DFT results

At the DFT-HSE06 level, Rb6HCl5 (C2/m) shows a calculated band-gap energy of 4.7 eV.

At the DFT-HSE06 level, Cs4MnSbCl12 (P4/mmm) shows a calculated band-gap energy of 0.9 eV.

According to DFT-HSE06, Ni2RhSe4 (Imma) has a calculated band-gap energy of 0.0 eV.

According to DFT-HSE06, InGaAsP (R3m) has a calculated band-gap energy of 0.7 eV.

According to DFT-HSE06, CeAgAsO (P4/nmm) has a calculated band-gap energy of 0.0 eV.

According to r2SCAN+rVV10, SiSeS (Cmmm) has a calculated band-gap energy of 2.4 eV.

According to r2SCAN+rVV10, C16H6N4O4 (P21) has a calculated band-gap energy of 1.4 eV.

According to DFT-HSE06, Na2Sr3Cl8 (C2/m) has a calculated band-gap energy of 6.5 eV.

According to r2SCAN+rVV10, PbInPuCl6 (P-31c) has a calculated band-gap energy of 1.1 eV.

According to DFT-HSE06, Pm2NpN4 (Pbam) (remark: 4f levels left out) has a calculated band-gap energy of 2.2 eV.

According to DFT-HSE06, K2PuI4Br2 (C2/m) has a calculated band-gap energy of 1.4 eV.

According to DFT-HSE06, FrK4Cl5 (Immm) has a calculated band-gap energy of 5.9 eV.

At the r2SCAN+U level, Li6Mn2O7 (P-1) shows a calculated band-gap energy of 2.4 eV.

At the r2SCAN+rVV10 level, MgBi3 (Imm2) shows a calculated band-gap energy of 0.0 eV.

At the DFT-HSE06 level, La4RhTe3 (P2/c) shows a calculated band-gap energy of 0.0 eV.

At the DFT-HSE06 level, K2TeSe4 (C2/m) shows a calculated band-gap energy of 1.5 eV.